Simulation summary

Q: What does DFT (PBEsol) give for the (0001) facet of VNi3 [P6_3/mmc] (8.2-Å-thick slab)?
A: The work function is 5.10 eV.

Task: estimate the hybrid DFT (HSE06) result for a Hg atom occupying a Zn lattice site in Cd2ZnS3 [P6_3mc] (1 of 6 replaced) (remark: doubtful: it includes the strain energy of another functional's geometry).
Answer: substitution energy 1.22 eV

Q: What does PET-OMAD-S (machine-learned potential) give for the (010) facet of NaAuSe2 [P2_1/c] (12.5-Å-thick slab)?
A: The surface energy is 0.66 J/m2.

Task: estimate the hybrid DFT (HSE06) result for Sc8C4S2TeSe [Imm2].
Answer: density of states within about 0.4 eV of the Fermi level 0.086 states/eV per atom and energy of mixing from Sc4C2SSe and Sc4C2STe in the P-6m2 structure 13.00 meV/atom

Task: estimate the hybrid DFT (HSE06) result for a sheet of MnCr2O8 [P-3] (2 layers).
Answer: mean electron mass 2.81 m_e

Q: What does hybrid DFT (HSE06) give for ScIn3Ga2Al4N10 [C2]?
A: The density is 5.220 g/cm³, the mean distance to the nearest neighbour is 1.974 Å, the lattice constant a is 4.607 Å, the lattice constant b is 23.30 Å, the lattice constant c is 4.606 Å and the β of the conventional cell is 90.06 °.

Q: What does hybrid DFT (HSE06) give for Sc4GeN3 [P63/mmc]?
A: The density of states within about 0.4 eV of the Fermi level is 0.155 states/eV per atom.

Q: What does DFT (LDA) give for the (110) facet of platinum (Pt) [I4/mmm] (11.9-Å-thick slab) (remark: doubtful: it includes the strain energy of another functional's geometry)?
A: The surface energy is 1.88 J/m2.
When Pt (Fm-3m) is measured, the mean surface energy is 2.28 J/m² (solid at melting point).

Q: What does DFT (r2SCAN) give for the (010) facet of La3Ni4Ga2 [C2/m] (8.4-Å-thick slab)?
A: The mean distance to the nearest neighbour is 2.534 Å, the distance between the film's outermost nuclei is 6.711 Å and the shortest distance between two atoms is 2.360 Å.

Task: estimate the vdW-DF2 result for a neutral Co-on-Re antisite in double perovskite Ba2CoReO6 (relative to the pure elements, supercell of 40 atoms) (remark: not the ground state; doubtful: it includes the strain energy of another functional's geometry).
Answer: defect formation energy 2.78 eV

Task: estimate the hybrid DFT (HSE06) result for Au2Rh2Ge2Se7S [Cm].
Answer: mean distance from S to its 4 nearest neighbours 2.396 Å and mean distance from Se to its 4 nearest neighbours 2.533 Å

Task: estimate the rev-vdW-DF2 result for the (10-11) facet of Mg3Ni2In2 [R-3m] (11.5-Å-thick slab).
Answer: calculated band gap 0.00 eV

Q: What does MACE-MPA-0+D3(BJ) (machine-learned potential) give for In2AlTeSe2 [Cm]?
A: The energy of formation is -0.44 eV/atom.

Task: estimate the DFT (PBEsol) result for a F atom occupying a C lattice site in Ti2GaC MAX phase [P6_3/mmc] (1 of 8 replaced) (remark: doubtful).
Answer: substitution energy -1.15 eV

Q: What does r2SCAN+D3(BJ) give for the (100) facet of Y2ScIn2 [P4/mbm] (15.6-Å-thick slab)?
A: The work function is 3.41 eV.

Q: What does PET-OMat-S (machine-learned potential) give for the (010) facet of Ni2InTe [Pbcm] (10.2-Å-thick slab)?
A: The surface energy is 0.71 J/m2.

Q: What does AM05 give for the (11-20) facet of Ag4CuIn [P3m1] (7.3-Å-thick slab)?
A: The calculated band gap is 0.00 eV.

Q: What does MACE-MPA-0 (machine-learned potential) give for a Pt atom occupying a Te lattice site (4-fold site) in digallium pentatelluride (Ga2Te5) [I4/m] (1 of 20 replaced)?
A: The substitution energy is -0.28 eV.

Q: What does PBEsol+DMFT give for a Fe atom occupying a Mn lattice site in hexagonal MnCoGe [P6_3/mmc] (25% Fe doping)?
A: The largest lasting moment of a d shell in the paramagnet is 3.154 μB and the largest instantaneous moment of a d shell is 3.392 μB.

Q: What does DFT (r2SCAN) give for the (110) facet of Fe3RhCo2 [P4/mmm] (6.0-Å-thick slab)?
A: The work function is 4.87 eV.

Q: What does PET-OMat-S (machine-learned potential) give for the (010) surface of PdTeSe [P21/m] (11.7 Å film)?
A: The surface energy is 0.59 J/m2.

Task: estimate the hybrid DFT (HSE06) result for Ag3Sn [P6_3/mmc].
Answer: density of states within about 0.2 eV of the Fermi level 0.239 states/eV per atom

Task: estimate the DFT (PBEsol) result for the (11-20) facet of calcium nitride chloride (Ca2NCl) [P6_3/mmc] (7.2-Å-thick slab).
Answer: ionization energy 3.04 eV

Q: What does r2SCAN+D3(BJ) give for diindium pentatelluride(II) [C2/c] (remark: doubtful: the cells may differ in a second way, such as a distortion that only some of them made, so their differences needn't come from the stated change)?
A: The hole mass (harmonic mean over directions) is 0.696 m_e.